According to RPBE, NZr (space group No. 225) (in shear on (111) along [-1-12], other stresses relaxed) (remark: the same calculation in r2SCAN missed its lab check; in r2SCAN an instability sets in before the peak) has a theoretical strength in shear τ<sub>th</sub> (first local maximum of the Cauchy stress) of 22.7 GPa.

At the r²SCAN level, BaF<sub>2</sub> (space group No. 225) (fluorite-type structure, in shear on (001) along [110], other stresses relaxed) (remark: this method missed its lab check; in r2SCAN an instability sets in before the peak) shows a theoretical strength in shear τ<sub>th</sub> (first local maximum of the Cauchy stress) of 5.08 GPa and a τ<sub>ideal</sub>/G of 0.193.

At the r²SCAN level, Ni (space group Fm-3m) (in shear on (111) along [1-10], other stresses relaxed) (remark: the same calculation in PBEsol missed its lab check) shows a theoretical strength in shear τ<sub>th</sub> (first local maximum of the Cauchy stress) of 7.46 GPa.

At the r²SCAN level, ClNa (space group No. 225) (in shear on (111) along [11-2], other stresses relaxed) (remark: this method missed its lab check; in r2SCAN an instability sets in before the peak) shows a theoretical strength in shear τ<sub>th</sub> (first local maximum of the Cauchy stress) of 5.21 GPa and a τ<sub>ideal</sub>/G of 0.267.

According to HSE06 on r²SCAN geometries, GaSb (space group No. 216) (under a constant hydrostatic pressure of 4 GPa, in shear on (111) along [11-2], other stresses relaxed, stress and strain counted from the hydrostatic state) (remark: not checked against measurements; a rough estimate, from a coarse k-mesh) has an estimated ideal shear strength (ISS) at the peak strain from r2SCAN of 4.40 GPa.

At the RPBE level, Hf (space group No. 194) (in shear on (0001) along [2-1-10], other stresses relaxed) (remark: the same calculation in r2SCAN missed its lab check) shows a theoretical strength in shear τ<sub>th</sub> (first local maximum of the Cauchy stress) of 5.92 GPa.

According to r²SCAN, Rh (space group Fm-3m) (in shear on (110) along [1-10], other stresses relaxed) (remark: this method missed its lab check; run without spin, though a magnetic state lies lower at the highest stress; in r2SCAN an instability sets in before the peak) has a theoretical strength in shear τ<sub>th</sub> (first local maximum of the Cauchy stress) of 19.3 GPa and a τ<sub>ideal</sub>/G of 0.152.

According to r²SCAN, RuSi (space group No. 221) (under a constant hydrostatic tension of 2 GPa, in shear on (110) along [001], other stresses relaxed, stress and strain counted from the hydrostatic state) (remark: not checked against measurements; in r2SCAN an instability sets in before the peak) has a theoretical strength in shear τ<sub>th</sub> (first local maximum of the Cauchy stress) of 16.3 GPa and a shear strain (engineering) at peak stress of 28 %.

At the r²SCAN level, Mo<sub>3</sub>Si (space group No. 223) (Cr3Si-type structure, in shear on (001) along [010], other stresses relaxed) (remark: this method missed its lab check; in r2SCAN an instability sets in before the peak) shows a theoretical strength in shear τ<sub>th</sub> (first local maximum of the Cauchy stress) of 24.1 GPa and a τ<sub>ideal</sub>/G of 0.202.

At the r²SCAN level, an ordered alloy with Si substituting for 1 of 16 Ge atoms in Ge (space group No. 227) (neutral Ge15Si cell of symmetry F-43m, in shear on (111) along [11-2], other stresses relaxed) (remark: not checked against measurements; earlier instabilities weren't tested) shows a theoretical strength in shear τ<sub>th</sub> (first local maximum of the Cauchy stress) of 6.40 GPa, a shear strain (engineering) at peak stress of 28 % and a relative change in ideal shear strength τ<sub>max</sub> vs. the pure host of 3.4 %.

At the GGA-PBEsol level, AsIn (space group No. 216) (in shear on (111) along [11-2], other stresses relaxed) (remark: the same calculation in r2SCAN missed its lab check) shows a theoretical strength in shear τ<sub>th</sub> (first local maximum of the Cauchy stress) of 3.14 GPa.

At the RPBE level, N<sub>4</sub>Si<sub>3</sub> (space group No. 159) (α-Si3N4-type structure, in shear on (0001) along [-12-10], other stresses relaxed) (remark: the same calculation in r2SCAN missed its lab check; the indices depend on the axes' setting, which may be turned 180° about c from the usual one; the crystal gives way abruptly) shows a theoretical strength in shear τ<sub>th</sub> (first local maximum of the Cauchy stress) of 32.7 GPa.